Simulation summary

| compound | system | theory | remark | adsorption energy E_ads of the reactant (negative = exothermic) [eV] | product energy relative to the isolated reactants [eV] |
|---|---|---|---|---|---|
| Cl-terminated Si(001)-2×1 (except at the reaction site) | reaction SiHCl3(g) → SiCl3* + H* (dissociative adsorption) at the two atoms of one dimer (bare Si and bare Si), simulation cell of area 2.36 nm² | HSE06-D3(BJ)//r2SCAN+rVV10 with a ωB97M-V cluster correction | not checked against measurements | -0.75 | -2.28 |